Q: What does DFT-HSE06 give for Hf2TeSe (Pc)?
A: The cell volume per atom is 21.4 Å³/atom.

Q: What does r2SCAN+rVV10 give for intermetallic Ta2W2Co (#139) (remark: not the ground state)?
A: The cell volume per atom is 15.7 Å³/atom.

Task: estimate the DFT-r2SCAN result for BaZnGa2Al (I-4m2) (+1% uniaxial strain along [001]).
Answer: cell volume per atom 22.2 Å³/atom

Q: What does DFT-HSE06 give for Ag2CuPSe4 (I-4)?
A: The cell volume per atom is 23.6 Å³/atom.

Q: What does PET-OMat-S (machine-learned potential) give for intermetallic Ir2ZnGa (#225)?
A: The cell volume per atom is 14.1 Å³/atom.

Task: estimate the DFT-HSE06 result for SnHgCuAgS4 (#82).
Answer: cell volume per atom 23.2 Å³/atom

Task: estimate the DFT-r2SCAN result for InGa3P3As (R3m) (-1.5% biaxial strain in the (0001) plane).
Answer: cell volume per atom 21.7 Å³/atom

Q: What does PET-OMat-S (machine-learned potential) give for hexagonal Co2Ge (#194)?
A: The cell volume per atom is 11.6 Å³/atom.

Task: estimate the PET-MAD-S 1.6+D3(BJ) (machine-learned potential) result for CaBiSbF8 (Cm).
Answer: cell volume per atom 14.9 Å³/atom

Q: What does DFT-r2SCAN give for NiFeRh4La2B2 (#139)?
A: The cell volume per atom is 15.1 Å³/atom.

Task: estimate the SCAN+rVV10 result for intermetallic WNbMo4 (#164).
Answer: cell volume per atom 15.8 Å³/atom

Q: What does PET-MAD-S 1.6 (machine-learned potential) give for intermetallic V2Al (#63) (under biaxial strain of +2% in the (010) plane)?
A: The cell volume per atom is 14.0 Å³/atom.